Simulation summary

With HSE06 on r2SCAN geometries, we obtain for an O atom (bonded to 1 In, 1 Ga and 2 Zn; 3.89 Å from the defect) at an O vacancy (charge +2; the missing O was bonded to 3 In and 1 Zn; nearest metals In at 2.2 Å, In at 2.4 Å, In at 2.8 Å, In at 3.3 Å and Zn at 3.5 Å) in reduced-density amorphous InGaZnO4 (ρ = 5.53 g cm⁻³) (remark: such values missed their lab check; a learned potential made the glass; includes a lasting rearrangement of the glass) a ¹⁷O NMR quadrupolar coupling parameter C_Q of 4.24 MHz.

With DFT-r2SCAN, we obtain for an O atom (bonded to 2 In and 1 Zn; 3.05 Å from the defect) at an O vacancy (charge +2; the missing O was bonded to 2 In, 1 Ga and 1 Zn; nearest metals In at 2.0 Å, Zn at 2.2 Å, Ga at 2.3 Å, In at 2.7 Å and Zn at 3.3 Å) in non-crystalline In–Ga–Zn oxide with [In]:[Ga]:[Zn] = 1:3:6 (remark: such values missed their lab check; a learned potential made the glass; includes a lasting rearrangement of the glass) a ¹⁷O NMR quadrupolar coupling parameter C_Q of 3.77 MHz and an asymmetry parameter of the nuclear quadrupole interaction of 0.59.

With LAK on r2SCAN geometries, we obtain for an O atom (bonded to 1 In and 3 Zn; 3.87 Å from the defect) at interstitial H (charge +1; as a hydroxyl; nearest metals Zn at 2.4 Å, Zn at 2.4 Å, In at 2.5 Å, Zn at 2.8 Å and In at 2.9 Å) in non-crystalline In–Ga–Zn oxide with [In]:[Ga]:[Zn] = 5:1:6 (remark: such values missed their lab check; a learned potential made the glass) a ¹⁷O NMR quadrupolar coupling parameter C_Q of 1.49 MHz.

Calculations on an O atom (bonded to 1 In, 2 Ga and 1 Zn at 1.85 to 2.62 Å) in non-crystalline In–Ga–Zn oxide with [In]:[Ga]:[Zn] = 2:2:1 (quenched, defect-free, sample ID 6) with HSE06 on r2SCAN geometries (remark: such values missed their lab check; a learned potential made the glass) yield a ¹⁷O NMR quadrupolar coupling parameter C_Q of -4.23 MHz.

Calculations on an O atom (bonded to 1 In, 1 Ga and 1 Zn; 2.70 Å from the defect) at an O vacancy holding two H (charge +2; as one H on metal and a hydroxyl; the missing O was bonded to 1 Ga and 3 Zn; nearest metals Ga at 1.7 Å, Zn at 2.1 Å, Zn at 2.2 Å, Zn at 2.7 Å and Ga at 3.0 Å) in non-crystalline In–Ga–Zn oxide with [In]:[Ga]:[Zn] = 1:3:2 with LAK on r2SCAN geometries (remark: such values missed their lab check; a learned potential made the glass; includes a lasting rearrangement of the glass) yield a ¹⁷O NMR quadrupolar coupling parameter C_Q of 3.93 MHz.

With DFT-r2SCAN, we obtain for an O atom (bonded to 1 In and 2 Ga at 1.85 to 2.08 Å) in a-InGaO (In:Ga = 1:2) (quenched, defect-free, sample ID 2) (remark: such values missed their lab check; a learned potential made the glass) a ¹⁷O NMR quadrupolar coupling parameter C_Q of 5.23 MHz and an asymmetry parameter of the nuclear quadrupole interaction of 0.62.

With DFT-r2SCAN, we obtain for an O atom (bonded to 3 In and 1 Zn at 1.98 to 2.17 Å) in a-InZnO (In:Zn = 1:1) (quenched, defect-free, sample ID 3) (remark: such values missed their lab check; a learned potential made the glass) a ¹⁷O NMR quadrupolar coupling parameter C_Q of 1.96 MHz and an asymmetry parameter of the nuclear quadrupole interaction of 0.53.

Calculations on an O atom (bonded to 1 In and 2 Zn at 1.91 to 2.10 Å) in amorphous In-Ga-Zn oxide (In:Ga:Zn = 3:1:1) (defect-free, quenched sample 3) with LAK on r2SCAN geometries (remark: such values missed their lab check; a learned potential made the glass) yield a ¹⁷O NMR quadrupolar coupling parameter C_Q of 4.69 MHz.

With DFT-r2SCAN, we obtain for an O atom (bonded to 1 In and 3 Zn; 3.72 Å from the defect) at interstitial H (charge +1; as a hydroxyl; nearest metals Zn at 2.3 Å, Zn at 2.4 Å, Zn at 2.4 Å, In at 2.5 Å and Ga at 3.0 Å) in non-crystalline In–Ga–Zn oxide with [In]:[Ga]:[Zn] = 4:2:3 (remark: such values missed their lab check; a learned potential made the glass) a ¹⁷O NMR quadrupolar coupling parameter C_Q of -3.27 MHz and an asymmetry parameter of the nuclear quadrupole interaction of 0.57.

With DFT-r2SCAN, we obtain for an O atom (bonded to 2 In, 1 Ga and 1 Zn; 2.27 Å from the defect) at interstitial H (charge +1; as a hydroxyl; nearest metals In at 2.3 Å, In at 2.5 Å, In at 2.6 Å, Ga at 2.6 Å and In at 3.2 Å) in non-crystalline In–Ga–Zn oxide with [In]:[Ga]:[Zn] = 5:1:3 (remark: such values missed their lab check; a learned potential made the glass) a ¹⁷O NMR quadrupolar coupling parameter C_Q of -3.74 MHz and an asymmetry parameter of the nuclear quadrupole interaction of 0.53.

With DFT-r2SCAN, we obtain for an O atom (bonded to 3 In; 3.71 Å from the defect) at an O vacancy (charge 0; the missing O was bonded to 3 In; nearest metals In at 1.8 Å, In at 1.8 Å, In at 3.0 Å, In at 3.2 Å and In at 3.5 Å) in non-crystalline In–Ga–Zn oxide with [In]:[Ga]:[Zn] = 10:1:1 (remark: such values missed their lab check; a learned potential made the glass) a ¹⁷O NMR quadrupolar coupling parameter C_Q of 4.17 MHz and an asymmetry parameter of the nuclear quadrupole interaction of 0.60.

Calculations on an O atom (bonded to 2 In, 1 Ga and 1 Zn at 1.79 to 2.29 Å) in non-crystalline In–Ga–Zn oxide with [In]:[Ga]:[Zn] = 3:1:2 (quenched, defect-free, sample ID 4) with DFT-r2SCAN (remark: such values missed their lab check; a learned potential made the glass) yield a ¹⁷O NMR quadrupolar coupling parameter C_Q of -3.39 MHz and an asymmetry parameter of the nuclear quadrupole interaction of 0.52.

Calculations on an O atom (bonded to 1 Ga and 2 Zn at 1.82 to 1.99 Å) (the higher in coupling of 2 such) in a-GaZnO (Ga:Zn = 2:1) (quenched, defect-free, sample ID 1) with LAK on r2SCAN geometries (remark: such values missed their lab check; a learned potential made the glass) yield a ¹⁷O NMR quadrupolar coupling parameter C_Q of 3.94 MHz.

With HSE06 on r2SCAN geometries, we obtain for an O atom (bonded to 2 Ga and 2 Zn; 3.85 Å from the defect) at interstitial H (charge -1; as a hydroxyl; nearest metals Zn at 2.3 Å, Zn at 2.4 Å, Ga at 2.6 Å, Ga at 2.6 Å and Ga at 2.9 Å) in a-GaZnO (Ga:Zn = 1:2) (remark: such values missed their lab check; a learned potential made the glass; metals trap two of the electrons, and in HSE06 such forms are almost never as stable as charge +1) a ¹⁷O NMR quadrupolar coupling parameter C_Q of 2.21 MHz.

Calculations on an O atom (bonded to 1 In and 3 Zn; 3.80 Å from the defect) at an O vacancy (charge +2; the missing O was bonded to 3 In and 1 Zn; nearest metals In at 2.0 Å, In at 2.2 Å, In at 2.6 Å, Zn at 2.8 Å and Zn at 2.9 Å) in a-InZnO (In:Zn = 1:3) with HSE06 on r2SCAN geometries (remark: such values missed their lab check; a learned potential made the glass; includes a lasting rearrangement of the glass) yield a ¹⁷O NMR quadrupolar coupling parameter C_Q of 2.32 MHz.

Calculations on an O atom (bonded to 1 In and 2 Zn at 1.92 to 2.08 Å) in non-crystalline In–Ga–Zn oxide with [In]:[Ga]:[Zn] = 2:1:1 (quenched, defect-free, sample ID 2) with LAK on r2SCAN geometries (remark: such values missed their lab check; a learned potential made the glass) yield a ¹⁷O NMR quadrupolar coupling parameter C_Q of 2.43 MHz.

Calculations on an O atom (bonded to 1 Ga and 3 Zn at 1.89 to 2.06 Å) in a-GaZnO (Ga:Zn = 1:1) (quenched, defect-free, sample ID 1) with HSE06 on r2SCAN geometries (remark: such values missed their lab check; a learned potential made the glass) yield a ¹⁷O NMR quadrupolar coupling parameter C_Q of 1.67 MHz.

With LAK on r2SCAN geometries, we obtain for an O atom (bonded to 2 Ga and 1 Zn; 3.08 Å from the defect) at interstitial H (charge -1; as H on metal; nearest metals Zn at 1.7 Å, Zn at 2.0 Å, Zn at 2.2 Å, Zn at 3.0 Å and Ga at 3.2 Å) in a-GaZnO (Ga:Zn = 1:5) (remark: such values missed their lab check; a learned potential made the glass; usually not the lowest form at this charge) a ¹⁷O NMR quadrupolar coupling parameter C_Q of 4.94 MHz.

Calculations on an O atom (bonded to 4 In; 3.25 Å from the defect) at an O vacancy holding two H (charge +2; as one H on metal and a hydroxyl; the missing O was bonded to 4 In; nearest metals In at 2.0 Å, In at 2.1 Å, In at 2.7 Å, In at 2.8 Å and In at 3.8 Å) in amorphous In2O3 with HSE06 on r2SCAN geometries (remark: such values missed their lab check; a learned potential made the glass) yield a ¹⁷O NMR quadrupolar coupling parameter C_Q of 2.43 MHz.

With LAK on r2SCAN geometries, we obtain for an O atom (neighbours Ga at 1.92 Å (which has 5 O), Zn at 1.98 Å (5 O), Zn at 1.98 Å (4 O), Ga at 2.14 Å (4 O); 2.7 Å from the defect) at an O vacancy (charge 0; the missing O was bonded to 1 In, 1 Ga and 2 Zn; nearest metals Ga at 1.7 Å, In at 1.9 Å, Zn at 2.0 Å, Zn at 2.6 Å and Ga at 2.8 Å) in non-crystalline In–Ga–Zn oxide with [In]:[Ga]:[Zn] = 2:1:3 (remark: such values missed their lab check; a learned potential made the glass; it may ionize in a larger cell) a ¹⁷O NMR quadrupolar coupling parameter C_Q of 2.85 MHz and an asymmetry parameter of the nuclear quadrupole interaction of 0.21.

With LAK on r2SCAN geometries, we obtain for an O atom (bonded to 4 Zn at 1.90 to 2.01 Å) in amorphous In-Zn oxide (In:Zn = 1:5) (defect-free, quenched sample 1) (remark: such values missed their lab check; a learned potential made the glass) a ¹⁷O NMR quadrupolar coupling parameter C_Q of -1.14 MHz.

Calculations on an O atom (bonded to 2 Ga and 1 Zn; 2.64 Å from the defect) at interstitial H (charge -1; as H on metal; nearest metals Ga at 1.6 Å, Ga at 2.4 Å, Ga at 2.9 Å, Ga at 3.0 Å and Zn at 3.1 Å) in a-GaZnO (Ga:Zn = 5:1) with HSE06 on r2SCAN geometries (remark: such values missed their lab check; a learned potential made the glass; usually not the lowest form at this charge) yield a ¹⁷O NMR quadrupolar coupling parameter C_Q of 5.40 MHz.

Calculations on an O atom (bonded to 2 In, 1 Ga and 1 Zn at 1.92 to 2.29 Å) in non-crystalline In–Ga–Zn oxide with [In]:[Ga]:[Zn] = 1:2:1 (quenched, defect-free, sample ID 4) with HSE06 on r2SCAN geometries (remark: such values missed their lab check; a learned potential made the glass) yield a ¹⁷O NMR quadrupolar coupling parameter C_Q of 2.79 MHz.

Calculations on an O atom (bonded to 1 Ga and 2 Zn at 1.83 to 1.92 Å) in non-crystalline In–Ga–Zn oxide with [In]:[Ga]:[Zn] = 1:1:2 (quenched, defect-free, sample ID 6) with DFT-r2SCAN (remark: such values missed their lab check; a learned potential made the glass) yield a ¹⁷O NMR quadrupolar coupling parameter C_Q of 4.81 MHz and an asymmetry parameter of the nuclear quadrupole interaction of 0.67.